Simulation summary

- In<sub>3</sub>P<sub>2</sub>As in I-4m2, neutral point defect As<sub>In</sub> (next to 4 P), 30 atoms per supercell: HSE06 hybrid DFT computed largest eigenvalue gap in the neighborhood of the Fermi level 0.996 eV, computed HOMO-LUMO gap 0.996 eV